First-principles data

We ran PBEsol on Ag8In (I4/mmm) and found that its formation energy is -0.03 eV atom⁻¹.
When WMo2TaSe8 (P3m1) is calculated with LDA (remark: doubtful: it includes the strain energy of another functional's geometry), the formation energy is -0.67 eV atom⁻¹.
We ran MACE-MPA-0 (machine-learned potential) on CoMoAs2 (P6_3/mmc) and found that its formation energy is -0.27 eV atom⁻¹.
We ran r²SCAN on Li2HgSiSe4 (Aem2) and found that its formation energy is -0.84 eV atom⁻¹.
When Ge4STe3 (R3m) is calculated with SevenNet-0 (machine-learned potential), the formation energy is -0.14 eV atom⁻¹.
We ran MACE-MPA-0 (machine-learned potential) on CaRuO4 (I4_1/amd) and found that its formation energy is -1.75 eV atom⁻¹.
When HoAs2O4Cl (P4/mmm) is calculated with PBEsol, the formation energy is -1.79 eV atom⁻¹.
When BaSr2Hg4 (Immm) is calculated with LDA (remark: doubtful: it includes the strain energy of another functional's geometry), the formation energy is -0.47 eV atom⁻¹.
We ran TM on MgHg2Se3 (Cc) and found that its formation energy is -0.49 eV atom⁻¹.
We ran r²SCAN on InAl3P4 (P-4m2) and found that its formation energy is -0.64 eV atom⁻¹.
We ran LDA on Zr3S (P6_322) and found that its formation energy is -0.95 eV atom⁻¹.
We ran PET-OMat-S (machine-learned potential) on Ag2Cu4Ni3Sn3 (P3m1) and found that its formation energy is 0.00 eV atom⁻¹.
When LiNa2F4 (Fd-3m) is calculated with LDA, the formation energy is -2.54 eV atom⁻¹.
We ran r²SCAN on FeIr4AgGa2 (P4/mmm) (remark: doubtful: it includes the strain energy of another functional's geometry) and found that its formation energy is -0.13 eV atom⁻¹.
We ran PET-OMat-S (machine-learned potential) on Cs2SCl4Br2 (I4/mmm) and found that its formation energy is -1.14 eV atom⁻¹.
We ran HSE06 on calcium metaniobate (CaNb2O6) (P4/mmm) and found that its formation energy is -2.97 eV atom⁻¹. Measurements on CaNb2O6 (Pbcn) find a formation enthalpy of -2675.2 kJ/mol (298 K).
When Hg2Zn3Se3Te2 (Cm) is calculated with r²SCAN, the formation energy is -0.50 eV atom⁻¹.
We ran HSE06 on Sc3Ga2Al2N7 (R3m) and found that its formation energy is -1.24 eV atom⁻¹.
We ran r²SCAN on RuPtAl2 (P4/mmm) and found that its formation energy is -1.02 eV atom⁻¹.
We ran r²SCAN on Cs4TlBi3 (Pmm2) and found that its formation energy is -0.46 eV atom⁻¹.
When Co2Cu7 (P-31m) is calculated with PBEsol, the formation energy is 0.08 eV atom⁻¹.
When palladium monotelluride (PdTe) (F-43m) is calculated with LDA (remark: doubtful: it includes the strain energy of another functional's geometry), the formation energy is -0.01 eV atom⁻¹. In experiments on PdTe (kotulskite, P63/mmc), the formation enthalpy is -37.7 kJ/mol, or -0.195 eV/atom (298.15 K).
We ran rev-vdW-DF2 on zirconium molybdate (ZrMo2O8) (C2/m) and found that its formation energy is -2.53 eV atom⁻¹.
We ran LDA on Pt2S2SeTe (P1) (P1 ordered phase, 50% dissimilar pairs) (remark: doubtful: it includes the strain energy of another functional's geometry) and found that its formation energy is -0.38 eV atom⁻¹.
When Nb2Co3Ge (P6_3/mmc) is calculated with PBEsol, the formation energy is -0.38 eV atom⁻¹.
We ran PBEsol on Li3PtPd8 (R-3m) and found that its formation energy is -0.08 eV atom⁻¹.
When Ni3Sb (Pm-3m) is calculated with RPA@r2SCAN, the formation energy is -0.13 eV atom⁻¹. Experimentally, Ni3Sb (δ, Pmmn) has a formation enthalpy of -75.3 kJ/mol.
We ran PBEsol on LaInZnTeSe2 (Pm) and found that its formation energy is -0.95 eV atom⁻¹.
We ran optB88-vdW on BaIrSnO6 (P312) (remark: doubtful: it includes the strain energy of another functional's geometry) and found that its formation energy is -1.73 eV atom⁻¹.
When RhAgF6 (R-3) is calculated with PBEsol, the formation energy is -1.33 eV atom⁻¹.
We ran r²SCAN on Al2GaP2As (I4mm) and found that its formation energy is -0.22 eV atom⁻¹.
When CsK2Ag3C6 (C2/m) is calculated with MACE-MPA-0 (machine-learned potential), the formation energy is 0.28 eV atom⁻¹.